CaMgRb2F6 (calcium magnesium rubidium fluoride) (space group No. 225) was studied in DFT-PBE, where its a-axis lattice constant equals 8.614 Å.
Within DFT-PBE, the (001) facet of B1 NaF (11.4-Å-thick slab) is found to have an electron affinity χ of 1.00 eV.
A neutral V_Te center (site 3 of 3) in Hf2ZrSe3Te3 (space group No. 156) (simulation box of 36 atoms) was studied in PBE+D3(BJ), where its electronic density of states near the Fermi level (within about 0.4 eV) equals 0.327 states/eV per atom.
A neutral V_Se center in ordered Cd0.75Zn0.25S0.25Se0.75 (space group No. 160) (simulation box of 32 atoms) was studied in DFT-PBE, where its average outward displacement of the defect's nearest neighbors equals -0.282 Å and its greatest distance moved by any host atom equals 0.668 Å.
The (010) surface of TaTiSi2 (space group Pmc21) (10.0 Å film) was studied in r2SCAN+SOC, where its total DOS at the Fermi energy equals 0.393 states/eV per atom.
SnSi5 (tin silicide) (space group No. 44) was studied in r2SCAN+rVV10 (remark: doubtful: it includes the strain energy of another functional's geometry), where its enthalpy of formation equals 0.08 eV atom⁻¹.
Within DFT-PBE, the (110) surface of IrSn4 (space group Ccce) (11.3 Å film) is found to have a workfunction of 4.13 eV.
Within DFT-r2SCAN, a (11-20) film of InGaNAs (slab thickness of about 7 Å, surface indexed in the ordered cell) is found to have an ionisation energy of 4.77 eV.
A sheet of LuOBiS2 (space group P4/nmm) (2 layers) was studied in r2SCAN+D3(BJ), where its ionisation energy equals 4.90 eV.
FeCo2Pd2 intermetallic (space group No. 12) was studied in EAM (force field), where its volume per atom equals 12.8 Å³/atom.
HfWN2 (hafnium tungsten nitride) (space group No. 174) was studied in PET-OMat-S (machine-learned potential), where its elastic constant C44 equals 162.6 GPa, its VRH Poisson's ratio equals 0.274, its longitudinal wave velocity of the polycrystalline aggregate equals 5.917 km s⁻¹, its transverse elastic wave velocity in the polycrystal equals 3.300 km s⁻¹ and its Debye temperature Θ_D from the average sound velocity equals 481.1 K.
The (0001) facet of Sr3CrN3 (strontium chromium nitride) (space group No. 176) (10.5-Å-thick slab) was studied in DFT-PBE (remark: doubtful), where its electron affinity χ equals 2.25 eV.